Computed values

* YSm (P63/mmc): DFT (PBEsol) (remark: not the ground state) lowest zone-center optical phonon frequency (negative if imaginary) 38.09 1/cm
* TaSbO5 (Cmcm): DFT (PBE) lowest zone-center optical phonon frequency (negative if imaginary) 48.56 1/cm